DFT results

We ran r2SCAN+U shifted to the HSE06 gap on lithium manganese chromium oxide (LiMn3CrO8) (space group R3m, No. 160) and found that its ordinary index n_o at 589 nm (E ⊥ c) is 2.52 and its c-axis refractive index at 589 nm is 2.48.
When potassium praseodymium samarium sulfide (K2PrSmS4) (space group P2/m, No. 10) is calculated with r2SCAN+rVV10 shifted to the HSE06 gap, the n(589 nm, E ⊥ ab) is 2.18, the refractive index for 589 nm light polarised parallel to the b-axis is 2.33 and the refractive index n along [100] at λ = 589 nm is 2.34.
We ran r2SCAN+U shifted to the HSE06 gap on rubidium uranium bromide (RbUBr4) (space group C2/c, No. 15) and found that its c-axis refractive index at 589 nm is 1.05, its refractive index along a* (λ = 589 nm) is 1.91 and its refractive index for 589 nm light polarised parallel to the b-axis is 1.94.
When BiSbCl6 (space group P1) is calculated with r2SCAN shifted to the HSE06 gap with spin–orbit coupling, the principal refractive index at 589 nm (24° from b) is 2.07, the index of refraction at 589 nm for light polarized 23° from the c-axis is 2.23 and the n (λ = 589 nm, E at 22° to a) is 2.31.